Calculated properties

| Crystal | Symmetry | Functional | Atomic volume [Å^3/atom] |
|---|---|---|---|
| TiVSi2 | Cmmm, no. 65 | DFT (PBE) | 13.8 |
| GeTiO3 | Amm2 | DFT (r2SCAN) | 12.2 |